DFT results

| Formula | Symmetry | System | Functional | Remark | Result |
|---|---|---|---|---|---|
| tungsten semicarbide (W<sub>2</sub>C) | P-31m | interstitial Rh diffusion | r2SCAN | - | Bader charge of Rh in the lowest-energy configuration -0.46 e; local magnetic moment on Rh in the most stable configuration 0 Bohr magnetons; defect relaxation volume in the ground state 13.6 Å³; minimum Rh-C distance in the ground state 2.15 Å; minimum Rh-W distance in the ground state 2.49 Å |
| bare Rh(111) | - | surface Rh atom (bonded to 9 Rh, and to 2 C of the adsorbate; 0.2 Å above the adsorbate-free surface's top heavy atom; one of 2 alike) beside intact adsorbed Ru(EtCp)2, coverage 1.01 per nm² | r2SCAN on r2SCAN+rVV10 geometries | partly dissociated, with a bond stretched by over 18% | Bader charge on Rh in the ground state 0.06 e; q<sub>Bader</sub>(Rh) with the core hole (hole charge included) -0.06 e |
| an extra Rh atom in amorphous silicon oxycarbide with 9% C and no H | - | charge +1, mean over cells | r2SCAN | the glass is a bond-switching model | Q<sub>Bader</sub>(Rh) at the initial minimum of the migration path 0.13 e; net spin moment at the initial site of the migration path 0.7 Bohr magnetons; closest-atom distance from Rh at the starting site for migration 2.15 Å; host strain energy at the start of the migration path 3.13 eV |
| titanium mononitride (TiN) | Fm-3m | Rh-for-Ti substitution | r2SCAN | - | partial charge on rhodium from Bader analysis 0.65 e; μ(Rh) 1.18 Bohr magnetons; V<sub>rel</sub> 3.0 Å³; closest Rh-N contact 2.22 Å |
| an extra Rh atom in amorphous Hf2Si2O5N2 | - | charge 0, mean over cells' lowest sites | r2SCAN | a learned potential made the glass | atoms-in-molecules (AIM) charge on Rh 0.03 e; spin moment of the whole cell (N↑ − N↓) 1 Bohr magnetons |
| tungsten (W) | Pm-3n | interstitial Rh diffusion | r2SCAN | - | Bader atomic charge of rhodium in the transition-state configuration -1.13 e; m_Rh at the TS 0 Bohr magnetons; defect relaxation volume in the saddle-point configuration 21.1 Å³; minimum Rh-W distance at the transition state 2.18 Å |
| hafnium diboride (HfB<sub>2</sub>) | P6/mmm | vacancy-mediated migration of Rh, on Hf's site, paired with a vacancy of Hf | r2SCAN | - | Bader charge of Rh in the lowest-energy configuration 0.08 e; local magnetic moment on Rh in the most stable configuration 0 Bohr magnetons; defect relaxation volume in the ground state -5.5 Å³; minimum Rh-B distance in the ground state 2.34 Å; minimum Rh-Hf distance in the ground state 2.97 Å |